Computed values

At the r²SCAN level, PbGdF5 (C2/c, No. 15) shows a mean Bader charge (Pb) of 1.65 e, a mean Bader charge (Gd) of 2.35 e and a mean Bader charge (F) of -0.80 e.

According to r²SCAN, Pd3Al2 (P6_3/mmc, No. 194) has a mean Bader charge (Pd) of -1.16 e and a mean Bader charge (Al) of 1.74 e.

At the r²SCAN level, RuIn2 (P4/mmm, No. 123) shows a mean Bader charge (Ru) of -0.75 e and a mean Bader charge (In) of 0.38 e.

At the r²SCAN level, CaCu2AgAl2 (Cmmm, No. 65) shows a mean Bader charge (Ca) of 1.38 e, a mean Bader charge (Cu) of -1.27 e, a mean Bader charge (Ag) of -0.93 e and a mean Bader charge (Al) of 1.04 e.